an isolated pair of neutral Ca and Pd atoms, lowest electronic state found, the interaction energy over the bare nuclei's repulsion by scalar-relativistic r2SCAN (remark: not checked against measurements) => screening function of the repulsive pair potential at 1.2 Å 0.00399, screening function of the repulsive pair potential at 1.3 Å 0.00262, screening function of the repulsive pair potential at 1.4 Å 0.00165, screening function of the repulsive pair potential at 1.5 Å 0.000958, screening function of the repulsive pair potential at 1.6 Å 0.000477, screening function of the repulsive pair potential at 1.8 Å -8.38e-05
4H-SiC, point defect V(C), 4H polytype, charge +1, spin 1/2, on the quasi-cubic site of C, about Cs symmetry, nucleus: Si with 4 C at 1.88 to 1.89 Å, 5.1 Å from the atom with the most spin by DFT-HSE06 => Voronoi atomic spin population ρ 0.006 electrons, local s-channel spin population (PAW-sphere projection) 0.002 electrons, p contribution to the site's PAW-sphere spin magnetisation 0.002 electrons
O2 adsorbed on the Ir(211) surface by optB88-vdW//rev-vdW-DF2 (remark: the same calculation in rev-vdW-DF2 missed its lab check) => adsorption energy (negative values indicate binding) -2.58 eV, formation energy relative to H2O(g) and H2(g) 2.19 eV
L21 Ni2TiGa, structure optimized with r2SCAN by r2SCAN + spin-orbit coupling (remark: the lattice has imaginary phonons at 295 K in one or more functionals) => ballistic conductance per unit area across the (001) plane 0.700 ×10¹⁵ S/m², ballistic conductance per unit area across the (110) plane 0.770 ×10¹⁵ S/m², ballistic conductance per unit area across the (111) plane 0.817 ×10¹⁵ S/m²
TaRh2 (Pnma), r2SCAN structure, axes b < a < c by r2SCAN + spin-orbit coupling => product of bulk resistivity and electron mean free path for current along a, with constant mean free path 33.2 ×10⁻¹⁶ Ω m², product of bulk resistivity and electron mean free path for current along b, with constant mean free path 26.6 ×10⁻¹⁶ Ω m², (ρ₀λ)_c, constant mean free path 20.9 ×10⁻¹⁶ Ω m², ρλ product (constant mean free path, from the direction-averaged conductivity) 26.0 ×10⁻¹⁶ Ω m²
gas-phase dissociative electron attachment e⁻ + SnF4(NCMe) → SnF4⁻ + MeCN, NCMe: acetonitrile by B2GP-PLYP-D3(BJ)//ωB97X-D3(BJ) (remark: not checked against measurements) => 0 K thermochemical limit for the reaction -1.67 eV
c-Si, point defect Pt(Si), lowest-energy structure taken separately for each charge by DFT-HSE06 (remark: the spin is unsure) => minimum principal component of the elastic dipole tensor for q = 0 (positive = expansive) -6.3 eV, P2 (q = 0), elastic dipole tensor eigenvalue with P1 ≤ P2 ≤ P3 (positive for expansion) -6.0 eV, highest principal component of the elastic dipole tensor, P_max (charge state 0, positive for expansion of the host) 8.4 eV
RhF on Rh(111) with 4.0 preadsorbed I atoms per nm², lateral cell area: 1.01 nm² by optB88-vdW//rev-vdW-DF2 (remark: the same calculation in rev-vdW-DF2 missed its lab check on clean surfaces) => E_form (ref. Rh(s), HF(g), H2(g)) 0.98 eV, weakening of adsorption relative to the clean surface (positive if weaker) 0.05 eV